Task: estimate the hybrid DFT (HSE06) result for a Si dangling bond (backed by three Si) with added H near the interface of HfO2/SiO2 on Si(001) (0.7 Å into the Si from interface 4, the lower (001) face of Si against SiO2) (remark: one site in one model; a lower structure may be missing; this method missed its lab check).
Answer: energy gained on binding H from an interstitial site 6.5 Å deep in the Si (positive if bound), with E$_{F}$ at the Si valence-band maximum 1.87 eV, energy required to move the bound H to an interstitial site 6.5 Å into the Si when the Fermi level lies at mid-gap of Si 2.43 eV and H binding energy referenced to an interstitial site 6.5 Å inside the Si (Fermi energy at the CBM of Si, positive if favorable) 1.97 eV